## Al3NPAs (Imm2), (001)-plane biaxial strain: -2%
revTPSS results
calculated VBM–CBM gap: 0.16 eV

## BAl2N3 (Cmc21)
GW (G0W0@r2SCAN) results
calculated VBM–CBM gap: 6.46 eV

## GaAlN2 (Pmmn), (100)-plane biaxial strain: -1%
GW (G0W0@HSE06) results
calculated VBM–CBM gap: 4.16 eV

## In3Au6Bi2Sb (P1)
HISS+SOC results
calculated VBM–CBM gap: 0.00 eV